Computed values

Within DFT-r2SCAN, hexagonal SnCoTi [No. 194] is found to have an a-axis lattice constant of 4.405 Å, a unit cell dimension c of 5.488 Å, a density ρ of 8.122 g/cc, a mean nearest-neighbour (NN) spacing of 2.610 Å and a shortest interatomic contact of 2.543 Å.